Calculated properties

amorphous-phase Ga2O3, Ga atom (bonded to 4 O; 3.26 Å from the defect) at an O vacancy holding two H (charge +2; as one H on metal and a hydroxyl; the missing O was bonded to 3 Ga; nearest metals Ga at 1.8 Å, Ga at 1.8 Å, Ga at 2.6 Å, Ga at 3.1 Å and Ga at 3.5 Å) by r²SCAN (remark: not checked against measurements; a learned potential made the glass; without the cell's charged background, about 0.2 eV higher per unit of positive charge; with the core hole its sign may differ) => initial-state Ga 1s binding energy relative to the average for gallium in the defect-free film 0.05 eV, Ga 1s binding energy shift without final-state effects, relative to the same atom in the absence of the defect 0.16 eV
InGaZnO4 (space group P2/m), Se on O's site, Ga and Zn ordered in rows, charge +3, spin 1/2, on the O site with 1 Ga and 3 In at a mean 2.15 Å, about C1 symmetry, nucleus: Ga with 4 O at 1.81 to 1.93 Å and 1 Se at 2.63 Å, 2.63 Å from the atom with the most spin by PBEsol on HSE06 geometries (remark: this charge is never the stable one) => net spin within the atom's Voronoi cell 0.017 electrons
bare RuAl(110), surface Ru atom (bonded to H, 6 Al and 4 Ru, and to P of the adsorbate; 0.1 Å above the adsorbate-free surface's top heavy atom; one of 2 alike) beside reacted PH3 (split into HP (on Ru) and 2 × H (on Ru)), coverage 1.00 per nm² by RPBE ΔSCF on r²SCAN+rVV10 geometries (remark: its lab check passed, but had no case like this; other products may be lower) => Ru 3d5/2 chemical shift referenced to the substrate's own Ru 3d5/2 line 0.52 eV
the reaction Ta(HCl)NCl3* → TaNCl3* + HCl* on N-terminated ε-TaN(10-11) by harmonic transition-state theory on r²SCAN+rVV10//rev-vdW-DF2 (remark: the same calculation in rev-vdW-DF2 missed its lab check on barriers; the barrier may be far too high, as the path may not begin at the reactant's lowest pose; no saddle, as the path falls straight to the products; a reactant or product has no intact minimum; further bonds break past the saddle) => log10 of the forward rate constant in s⁻¹ at 200 °C 6.1, log10 of the forward rate constant in s⁻¹ at 300 °C 7.3, log10 of the forward rate constant in s⁻¹ at 400 °C 8.2
O2 on Ir(111) precovered with 0.25 ML O in fcc sites, (2×2) cell, intact molecule, surface coverage 0.98 nm^-2 by r²SCAN+rVV10 => q_ads (Bader, net) -0.76 e, change in surface work function due to the adsorbate 0.21 eV, absolute Hirshfeld spin moment of the adsorbate 0.00 μ_B
the gas-phase reaction Al(N(CH3)2)2(dmap) → Al(CH3N(CH2)CH2CH(CH3)O)(N(CH3)2) + HN(CH3)2, dmap: 1-dimethylamino-2-propoxide by transition-state theory on ωB97M(2)//PBE0-D3(BJ) with Lindemann falloff (remark: the same calculation in ωB97M-V missed its lab check on main-group rates; the saddle lies below the separated products) => log10 of the first-order rate constant in s⁻¹ at 300 °C under 100 Pa of N2 -2.7
gas-phase reaction AlCl2(OH) → AlCl2 + OH by r²SCAN-D4//PBE0-D3(BJ) (remark: not checked against measurements) => BDE at 298 K 509.7 kJ mol⁻¹
gaseous SbCl5⁺, doublet, cation of: antimony pentachloride by ωB97X-D3(BJ) => zero point energy (ZPE) 0.164 eV, min. harmonic vib. freq. 41 cm-1, highest harmonic vibrational frequency 470 cm-1
V_O defect in the interface region of a-SiO2 on a-InGaZnO4, interface 2, depth 3.0 Å into a-SiO2, 2 silicon neighbors by TASK (remark: one site in one model; shallow levels aren't counted) => stable charge state across the a-InGaZnO4 band gap 2 e
reaction Mo((CH3)3CN)2(N(CH3)2)2* → Mo((CH3)3CN)2(N(CH3)2)* + N(CH3)2* on Mo(110) precovered with 4.6 O per nm², 1.75 nm² of surface per periodic cell by optB88-vdW//rev-vdW-DF2 (remark: the same calculation in rev-vdW-DF2 missed its lab check on clean surfaces' barriers) => activation energy (E_a) relative to the adsorbed reactant state 0.59 eV, saddle-point energy with respect to the gaseous reactant -3.59 eV, E_TS(covered) − E_TS(clean), both relative to the gas phase 0.42 eV
C (space group Fd-3m), in uniaxial strain normal to (110), lateral lattice held by r²SCAN (remark: past the first instability in r2SCAN) => lowest phonon frequency at 21% tensile strain (small-supercell wavevectors, translational modes excluded, negative if imaginary) 10.52 THz
gas-phase reaction Si(OMe)3(OEt) → Si(OMe)2(OEt) + OMe by a collision-limit estimate on r²SCAN-D4//PBE0-D3(BJ) (remark: not checked against measurements) => upper limit of log10 k∞ (k∞ in s⁻¹) at 200 °C -33.5, upper limit of log10 k∞ (k∞ in s⁻¹) at 300 °C -24.2, upper limit of log10 k∞ (k∞ in s⁻¹) at 400 °C -17.7
gas-phase electron-impact dissociative ionization TiHF2 + e⁻ → F⁺ + TiHF + 2e⁻ by ωB97M-V//ωB97X-D3(BJ) (remark: not checked against measurements) => 0 K thermochemical threshold energy 23.76 eV
two-atom system of uncharged F and La in free space, lowest electronic state found, relative to the separated-atom limit by scalar-relativistic LDA (remark: not checked against measurements; the basis may hold a barely bound electron too tightly) => V(r = 0.35 Å) 2529.1 eV
dimer-reconstructed Si(100)-(2×1) surface with each dimer atom capped by one H, etch step (*Si)2(*SiH)SiH + H2O(g) + H2O(g) → (*Si)2SiH(OH) + *SiH2 + H2O(g) (H2O breaking the Si-Si dimer bond, with a second H2O as the proton's relay), simulation cell with a 1.18 nm² cross-section parallel to the surface by RPBE//r²SCAN+rVV10 (remark: not checked against measurements) => ΔE_co-ads of the two molecules prior to reaction (negative means binding) -0.01 eV, reaction energy ΔE = E(separated products) − E(separated reactants) -0.24 eV, E_rxn at the best site found, isolated reactants to isolated products -0.30 eV, E(adsorbed products) − E(separated reactants) -0.21 eV, desorption energy of the gaseous reaction product -0.02 eV
gas-phase dissociative ionization e⁻ + GeMe2(vinyl) → GeMe2⁺ + C2H3 + 2 e⁻ by r²SCAN-D4//ωB97X-D3(BJ) (remark: not checked against measurements) => 0 K thermochemical threshold energy 10.20 eV
a vacancy of Se in free-standing monolayer PdSe2 (pentagonal) by rev-vdW-DF2 (remark: such values missed their lab check) => donor level (0/1+) above E_v -0.31 eV, donor level (0/1+) below E_c 1.70 eV, position of the +1/0 defect transition level relative to E_vac -5.91 eV, acceptor level (1−/0) above E_v 1.38 eV, acceptor level (1−/0) below E_c 0.01 eV, position of the 0/-1 defect transition level relative to E_vac -4.22 eV
rhombohedral perovskite AlLaO3, N atom occupying an O lattice site, charge -1, atom: O with 2 Al at 1.89 to 1.92 Å and 4 La at 2.52 to 2.84 Å, 3.8 Å from the defect by r²SCAN => QTAIM atomic charge of O in the ground state -1.55 e, Δq_Bader(O) relative to the pristine bulk 0.00 e
[Sn(C3H2O4)(OH)4]²⁻ dissolved in water, octahedral, singlet, ligand bound by 2 carboxyl O; ligand, in any protonation state: malonate by ωB97M-V/SMD//B3LYP-D4 with no outer waters => highest occupied molecular orbital (HOMO) energy -9.869 eV, LUMO eigenvalue (state may have diffuse character) 0.589 eV, implicit solvation energy -803.5 kJ mol⁻¹, dipole moment μ about the centre of mass 8.55 D
K (space group Im-3m) by PBEsol + Boltzmann transport with electron-phonon scattering => phonon-limited electrical resistivity at 295 K 5.97 μΩ cm, carrier mean free path of the electrons at 295 K, as the ρλ product over the electron-phonon resistivity 36.5 nm
reaction Mn(OH)2(g) → Mn(OH)(g) + OH(g) by CCSD(T)//ωB97X-D3(BJ) (remark: not checked against measurements) => bond cleavage energy at 0 K 4.43 eV
entrance-channel complex of the gas-phase HfF4 + HCOOH → Hf(HCOO)F3 + HF protolysis, singlet spin state by PW6B95-D3(BJ)//ωB97X-D3(BJ) (remark: not checked against measurements) => H − H(separated reactants) at 298 K -91.9 kJ mol⁻¹
a-SiO2 with a surface OH coverage of 4.1 per nm², reaction [C8H11O2Si]* + Ru(tmm)(CO)3 → [C8H11O2Si]Ru(tmm)(CO)2* + CO (Ru(tmm)(CO)3 = tricarbonyl(trimethylenemethane)ruthenium) at a full inhibitor layer of trimethoxy(phenyl)silane (bound by SiPh(OMe)3 + H* → SiC8H11O2* + CH4O; 2.1 per nm²), less one molecule per cell,, lateral cell area 1.45 nm², under 10 Pa of gas by transition-state theory on ωB97M-V//r²SCAN+rVV10 (remark: not checked against measurements; an unconfirmed saddle; one patch of a glass that a learned potential made; the reference layer relaxed to a lower form; the separated products may be too high; the slab has a lower form; with estimated vibrations) => log10 of the net rate per site in s⁻¹ at 150 °C, for this reaction in the absence of competing ones -19.7, log10 of the net rate per site in s⁻¹ at 250 °C, for this reaction in the absence of competing ones -16.3, log10 of the net rate per site in s⁻¹ at 350 °C, for this reaction in the absence of competing ones -13.9
TiCl4 adsorbed on TiN(111), with a full layer of O in the places of the next N, coverage 1.08 per nm², intact by r²SCAN+rVV10 (remark: an idealized termination) => shortest nonbonded Cl···Ti distance between adsorbate Cl and surface Ti 3.86 Å, largest adsorption-induced change in Ti-Cl bond length 0.002 Å